Simulation summary

| crystal | space group | system | theory | remark | result | experimental value |
|---|---|---|---|---|---|---|
| ZnSiO₃ | #12 | - | DFT-PBEsol | - | Voigt–Reuss–Hill shear modulus 63.65 GPa; isotropic Young's modulus in the Voigt–Reuss–Hill (VRH) scheme 170.8 GPa | - |
| 3C-SiC | F-43m | (110) surface, 9.2 Å film, hydrogen-capped | DFT (LDA) | - | ionisation energy 5.3 eV | - |
| ordered In₀.₅Ga₀.₅S | #164 | 2D form, 1 layer | PET-OMat-S+D3(BJ) (machine-learned potential) | - | cleavage energy E_cl 0.3 J/m² | - |
| ordered YTa₀.₅Nb₀.₅O₄ | #5 | - | DFT-PBEsol | - | computed largest energy gap near the Fermi level 3.651 eV; computed energy gap between occupied and unoccupied states 3.651 eV | - |
| ordered Al₀.₅Ga₀.₅N | #8 | - | DFT-PBEsol | - | enthalpy of mixing ΔH_mix from the P63mc end members GaN and AlN 1.836 meV atom⁻¹ | - |
| Ca₂PI | #166 | - | DFT-PBE | - | E_f -1.5 eV atom⁻¹ | - |
| KO3Br | R3m | (11-20) surface, 14.8 Å film | HSEsol | - | ionisation energy 7.5 eV | - |
| Ni4As3Se5 | R3 | Mg substituting for Ni (next to 3 As and 3 Se), 1 in 8 | DFT-PBEsol | - | unit-cell edge length a 8.311 angstrom; unit cell dimension c 10.15 angstrom; average nearest-neighbor distance at the 6-coordinate dopant site 2.605 angstrom; change in average atomic volume 3.960 % | - |
| scheelite-type SrMoO₄ | - | neutral Sr vacancy defect (v_{Sr}), 24-atom cell, from the pure elements | PW91 | - | defect formation energy 11.2 eV | - |
| ZrTiSiGe | P21/m | (010) surface, 7.4 Å film | DFT-PBE | - | E_vac − E_F 3.4 eV | - |
| ordered In₀.₅Ga₁.₅O₃ | #146 | substitutional Si on the Ga site (Si_{Ga}) (site 2 of 3), 1 in 12 | DFT (LDA) | - | unit-cell edge length a 5.100 angstrom; unit cell dimension c 13.51 angstrom; average nearest-neighbor distance at the 6-coordinate dopant site 1.838 angstrom; change in average atomic volume 0.036 % | - |
| ordered In₀.₅Ga₀.₅Bi(001) slab | #115 | 14.2 Å film | DFT (LDA) | - | ⟨d_NN⟩ 2.954 angstrom; film thickness t from the outermost nuclear positions 13.23 angstrom; smallest interatomic separation 2.919 angstrom | - |
| B3 AlP(110) slab | - | 9.7 Å film | MACE-MPA-0+D3(BJ) (machine-learned potential) | - | E_surf 1.1 J/m² | - |
| ordered AlSe₀.₅S₀.₅ | #160 | 2D form, 2 layers | PBE+rVV10L | doubtful | ionisation energy 5.8 eV | - |
| TiTaRe₂(110) slab | #225 | 6.7 Å film | DFT (r2SCAN) | doubtful: it includes the strain energy of another functional's geometry | E_surf 3.4 J/m² | - |
| NbW₃S₄Se₄ | #8 | - | r2SCAN+D3(BJ) | - | E_f -0.9 eV atom⁻¹ | - |
| ordered Hf₀.₅Ti₀.₅Se₂ | - | 2D form | PBE+SOC | doubtful | average DOS within approximately ±0.4 eV of the Fermi level 0.199 states/eV per atom | - |
| NbAs | I41md | (110) surface, 6.1 Å film | DFT-PBEsol | - | ⟨d_NN⟩ 2.543 angstrom; film thickness t from the outermost nuclear positions 5.002 angstrom; smallest interatomic separation 2.441 angstrom | - |
| glaserite-type K₁.₅Na₀.₅SeO₄ | #164 | substitutional Te on the Se site (Te_{Se}), 1 in 6 | r2SCAN+D3(BJ)-ATM | - | substitutional energy 0.3 eV | - |
| TiSnTeSSe₂ | - | 2D form | DFT (r2SCAN) | - | ionisation energy 5.8 eV | - |
| ordered TaTeSe₀.₅S₀.₅ | #156 | - | rev-vdW-DF2 | - | atomic volume 24 A^3/atom | - |
| rock-salt CaO | Fm-3m | - | DFT-PBE | - | computed energy band gap 3.6 eV | band gap = 7.0 eV (NaCl type, approximate value) |
| ordered In₀.₈Ga₀.₂Sb(010) slab | #8 | 4.6 Å film | PET-MAD-S 1.6 (machine-learned potential) | - | E_surf 0.4 J/m² | - |
| AlN | - | neutral Al vacancy defect (v_{Al}) in a sheet, 32-atom cell | PBE+D3(BJ) | - | conduction band minimum below the vacuum level 4.9 eV | - |